Q: What does DFT (LDA) give for Al3PAs2 (I-4m2) (on the lattice of Ga3PAs2)?
A: The bulk modulus B0 is 82 GPa.

Q: What does DFT-PBEsol give for cubic MoNb3 (Fm-3m)?
A: The volume is 16.8 Å^3/atom.

Q: What does DFT-r2SCAN give for CdMnTe2 (P-3m1)?
A: The net magnetic moment μ is 1.25 μB/atom.

Task: estimate the rev-vdW-DF2 result for SnBiSbTe4 (R3m).
Answer: calculated minimum direct band gap 0.207 eV

Task: estimate the DFT-PBE result for monoclinic GaHgS2Cl (P2/m) (remark: without LO-TO splitting).
Answer: maximum zone-center phonon frequency (no LO-TO splitting) 349 cm-1

Task: estimate the DFT-r2SCAN result for δ-tungsten mononitride (P-6m2).
Answer: DOS near EF (about ±0.2 eV) 0.485 states/eV per atom, mean Fermi speed 7.380 10⁵ m/s, polycrystalline shear modulus in the Voigt-Reuss-Hill approximation 187.6 GPa, E_VRH 489.2 GPa, elastic stiffness constant C11 697.4 GPa and elastic stiffness constant C12 204.4 GPa
Experiment gives WN (phase not stated) a Young's modulus of 390 GPa (single crystal).

Q: What does PET-OMAD-S (machine-learned potential) give for orthorhombic FeP2S4 (Pnma) (under an applied pressure of 3 GPa)?
A: The volume is 15.4 Å^3/atom.

Q: What does DFT-r2SCAN give for cubic AsTe (Fm-3m) (ε_[111] = +2.4%, uniaxial) (remark: doubtful)?
A: The DOS near EF (about ±0.2 eV) is 0.522 states/eV per atom, the mean Fermi speed is 14.93 10⁵ m/s and the strain energy is 1.689 meV/atom.

Task: estimate the SevenNet-0 (machine-learned potential) result for 4H-germanium.
Answer: lowest zone-center optical phonon frequency (negative if imaginary) 34.97 cm-1

Q: What does DFT-PBE give for orthorhombic ZrAg2BaTe4 (Cmm2) (remark: without LO-TO splitting)?
A: The maximum zone-center phonon frequency (no LO-TO splitting) is 232 cm-1.

Task: estimate the DFT-HSE06 result for trigonal HgCd5Se6 (P-3m1) (under an applied pressure of 2 GPa).
Answer: calculated bandgap energy 0.00 eV

Q: What does DFT-PBEsol give for orthorhombic ordered Hf0.5Ti0.5VO4 (Cmm2) (biaxially strained by +1% in the (010) plane)?
A: The net magnetic moment μ is 0.17 μB/atom.